First-principles data

InGaZnO4 [P2/m], Al on Zn's site next to a vacancy of In, Ga and Zn ordered in rows, charge -1, spin 1/2, on the In site with 6 O at a mean 2.19 Å, about Cs symmetry, nucleus: In with 6 O at 2.15 to 2.22 Å, 3.83 Å from the atom with the most spin by DFT-HSE06 (remark: the isotropic part lacks core polarization) -> ¹¹⁵In isotropic hyperfine constant -2.22 MHz, ¹¹⁵In dipolar hyperfine coupling T (A∥ = A$_{iso}$ + 2T) 0.39 MHz
amorphous SiO2 with 1.4 free OH per nm², etch step (*O)3Si(OH) + HF(g) → (*O)2SiF(OH) + *OH (HF breaking the Si-O back bond), at the Si that starts bonded to O at 1.62, O at 1.64, O at 1.64 and O at 1.66 Å, whose 1.64 Å bond breaks, 1.45 nm² cell by r²SCAN+rVV10 (remark: this method missed its lab check on barriers; a lower adsorbed state, with the proton already passed, may exist; one patch of a glass that a learned potential made; one site of one small amorphous model; the surface is metastable, as it has a lower form) -> E(TS) − E(adsorbed reactants) 1.06 eV